Computed values

Compound, Symmetry, Theory, Remark, Maximum zone-center phonon frequency (no LO-TO splitting) [cm⁻¹]
rhombohedral TiBi2FeO6, R3, r2SCAN, without LO-TO splitting, 662
tetragonal Y12InSn3, P4/mmm, SevenNet-0 (machine-learned potential), without LO-TO splitting, 124